First-principles data

[ωB97M-V//ωB97X-D3(BJ)] dissociative attachment process e + ScBr2(NH2) → Br⁻ + ScBr(NH2) in the gas phase (remark: not checked against measurements): thermodynamic threshold energy at 0 K = 1.36 eV
[B2GP-PLYP-D3(BJ)//ωB97X-D3(BJ)] gas-phase dissociative electron attachment e⁻ + TiMeCl2 → TiMeCl + Cl⁻ (remark: not checked against measurements): thermodynamic threshold energy at 0 K = 1.30 eV